{"compound": "BBa₂ClN₂", "space_group": "R3̄m", "method": "r2SCAN+rVV10", "mean atomic volume [Å3/atom]": 24}